r2SCAN+rVV10 gives Pca2₁ ZrO<sub>2</sub> (film constrained in plane to the (111) net of the polar phase, biaxially strained by 0%, in its own energetically favored orientation) a mean Zr charge state from Bader partitioning, positive for electron loss of 2.69 e and a mean O charge state from Bader partitioning, positive for electron loss of -1.35 e.